Calculated properties

According to r²SCAN, an As dopant on a P site (site 3 of 3) in In7NP6 (Cm) (substitution level 1/12) has a substitution energy of 0.02 eV.
At the r²SCAN+rVV10+SOC level, a Zr dopant on a La site in LaNi4Si (Cmmm) (substitution level 1/6) (remark: doubtful: it includes the strain energy of another functional's geometry) shows a substitution energy of -0.21 eV.
At the HSE level, Bi substituting for Se (site 2 of 2) in Cd2Zn2SSe3 (Amm2) (1 in 12) (remark: doubtful: it includes the strain energy of another functional's geometry) shows a substitution energy of 2.93 eV.
According to HSE, In substituting for Cd in Cs2MgCdP2 (P-4m2) (1 in 8) has a substitution energy of 0.82 eV.
At the SevenNet-l3i5 (machine-learned potential) level, an O dopant on a N site (site 3 of 3) in TaNbCN (P3m1) (substitution level 1/12) shows a substitution energy of -0.87 eV.
At the PET-MAD-S 1.6 (machine-learned potential) level, Al substituting for Ga in PdNiGa (P4/nmm) (1 in 8) shows a substitution energy of -0.40 eV.
At the SOGGA level, a vanadium dopant on a Cr site in CrWN2 (Cm) (substitution level 1/8) (remark: doubtful: it includes the strain energy of another functional's geometry) shows a substitution energy of -1.18 eV.
At the WC level, a Zn dopant on a Ga site in Ba2InGaO5 (Ima2) (substitution level 1/4) (remark: doubtful: it includes the strain energy of another functional's geometry) shows a substitution energy of 2.54 eV.
According to r²SCAN, a Zn dopant on a Sn site (site 1 of 2) in Au4Ag5InSn2 (P3m1) (substitution level 1/8) has a substitution energy of -0.72 eV.
According to vdW-DF3-opt1, a W dopant on a Hf site in HfTi4C5 (R-3m) (substitution level 1/4) (remark: doubtful: it includes the strain energy of another functional's geometry) has a substitution energy of 1.15 eV.
According to GGA-PBEsol, a Sn dopant on a Zr site in c-zirconium(IV) nitride (I-43d) (substitution level 1/12) has a substitution energy of 5.64 eV.
At the GGA-PBEsol level, a Mg dopant on a Ga site (site 1 of 3) in FeGa (R-3m) (substitution level 1/13) shows a substitution energy of 1.70 eV.